| formula | space group | case | functional | remark | transition level above valence band (+3/+2) [eV] | transition level below conduction band (+3/+2) [eV] |
|---|---|---|---|---|---|---|
| rhombohedral Tm₆UO₁₂ | R3̄ | thulium interstitial (Tmᵢ) | DD-RSH-CAM | 4f levels left out | 2.32 | 2.98 |